First-principles data

At the r2SCAN level, In4 Sc1 V2 [I4/mmm] (8 GPa) shows a mean density of states in a window of roughly ±0.2 eV centred on E<sub>F</sub> of 0.539 states/eV per atom.

At the BEEF-vdW level, Bi1 Sc4 Se3 [I4/mmm] shows a mean density of states in a window of roughly ±0.2 eV centred on E<sub>F</sub> of 0.611 states/eV per atom.

At the HSE06 level, Ag1 Au4 Sn3 Sr2 [P-4m2] (+1% biaxial strain parallel to (001)) shows a mean density of states in a window of roughly ±0.2 eV centred on E<sub>F</sub> of 0.299 states/eV per atom, an energy relative to the unstrained structure of 0.808 meV/atom and a mean biaxial stress (tension positive) of 0.581 GPa.

According to LDA, CrCo3 [Pm-3m] has a mean density of states in a window of roughly ±0.2 eV centred on E<sub>F</sub> of 1.398 states/eV per atom and an average v<sub>F</sub> of 2.130 10⁵ m/s.